Simulation summary

Q: What does DFT (r2SCAN) give for hexagonal ScNbGaC (space group #187)?
A: The work of adhesion to Mg(0001) by r2SCAN is 2.12 J/m² and the wetting ratio with Mg(0001) by r2SCAN is 1.73.

Q: What does r²SCAN+rVV10 give for a MgS(100) (Fm-3m)/AlInN2(010) (Pmc21) [wurtzite (10-10)] stack?
A: The work of separation is 1.09 J/m², the shortest distance across is 2.13 Å and the interface dipole is 0.0370 eV.

Task: estimate the r²SCAN+rVV10 with HSE06 band edges result for the ZnSiO3(010) (C2/c)/CuAlS2(101) (I-42d) interface.
Answer: valence offset (film less substrate) -2.81 eV and conduction offset (film less substrate) -0.393 eV

Task: estimate the r²SCAN+rVV10 with HSE06 band edges result for Fd-3m ZnAl2O4(110) on F-43m InP(110).
Answer: valence offset (film less substrate) -2.98 eV and conduction offset (film less substrate) 1.67 eV

Q: What does r²SCAN+rVV10 with HSE06 band edges give for the CaWO4(001) (I41/a)/PbTe(100) (Fm-3m) interface?
A: The valence offset (film less substrate) is -3.95 eV and the conduction offset (film less substrate) is 1.25 eV.

Q: What does r²SCAN+rVV10 with HSE06 band edges give for the MgCl2(0001) (P-3m1)/HgCdTe2(112) (P-4m2) [zincblende (110)] interface, coincidence cell 2?
A: The valence offset (film less substrate) is -3.79 eV and the conduction offset (film less substrate) is 2.78 eV.

Task: estimate the HSE06+SOC result for the InAs/In0.125Al0.75Ga0.125As0.375Sb0.625 heterojunction grown on InP(001).
Answer: electron barrier from the first layer into the second 1.14 eV, hole barrier from the first layer into the second -0.126 eV, theoretical first layer's gap 0.319 eV and theoretical second layer's gap 1.34 eV

Task: estimate the r²SCAN+rVV10 result for a NaCl(100) (Fm-3m)/ZnSe(100) (F-43m) stack.
Answer: work of separation 0.447 J/m², shortest distance across 2.61 Å and interface dipole -1.35 eV

Task: estimate the DFT (r2SCAN) result for tetragonal Hf6ZrSnO16 (space group #111).
Answer: density 7.58 g/cm³, energy above competing phases 47 meV/atom and cohesive energy 7.36 eV/atom

Task: estimate the r²SCAN+rVV10 result for 2L-KC3H3O3.
Answer: work of separation 0.219 J/m², shear stiffness 9.00 GPa/nm and gap between the layers' outermost nuclei 0.0466 Å

Task: estimate the r²SCAN+rVV10 with HSE06 band edges result for the PbF2(111) (Fm-3m)/PtS2(0001) (P-3m1) interface.
Answer: valence offset (film less substrate) -1.53 eV and conduction offset (film less substrate) 2.70 eV

Q: What does DFT (r2SCAN) give for monoclinic Ga2Ti2O7 (space group #12)?
A: The volume is 11.8 Å³ per atom.